Computed values

## AuAg2SiSe4 (space group I-42m)
PET-MAD-S 1.6 (machine-learned potential) results
remark: without LO-TO splitting
ω_max(Γ): 377 1/cm